DFT results

compound  space group  case  functional  net μ<sub>spin</sub> per cell [Bohr magnetons]  maximum site-projected spin moment [Bohr magnetons]
Co4SiGe3  R3  Fe substituting for Co (next to 6 Co, 6 Ge and 1 Si), under -1% of biaxial strain in the (0001) plane ({111} on the underlying cubic axes), 25% Fe  DFT (r2SCAN)  3  1.232